At the HSE06@PBE level, B1 cesium chloride (+2% biaxial strain in the (001) plane, other dimensions held) shows a calculated direct band gap of 6.193 eV. Measurements on unstrained CsCl (Pm-3m) find a band gap of 8.4 eV (approximate, exciton absorption not clearly separated, optical absorption).

At the LAK level, TaW in Cmmm (+2.4% biaxial strain in the (001) plane) shows a calculated band gap E_g of 0.00 eV.

At the r²SCAN level, SiGe in Ama2 (+1.6% uniaxial strain along [100]) shows a maximum distance from Si to its first-shell neighbors of 2.421 Å and an average transverse strain of -0.304 %.

According to r²SCAN+rVV10, Ni2In3 in P-3m1 (-2% biaxial strain in the (0001) plane) has a calculated band gap E_g of 0.00 eV.

According to GGA-PBEsol, EuTiO3 (europium titanate) in Pm-3m has a calculated band gap E_g of 0.00 eV.

According to GGA-PBEsol, Li3Mn3SbO8 in C2/m has an enthalpy of formation of -1.74 eV atom⁻¹.

According to GGA-PBE, perovskite lanthanum lutetium oxide has an average volume per atom of 14.7 A^3/atom.

At the PET-MAD-S 1.6 (machine-learned potential) level, Sr4Cl5F3 in P-43m shows an enthalpy of formation of -3.23 eV atom⁻¹.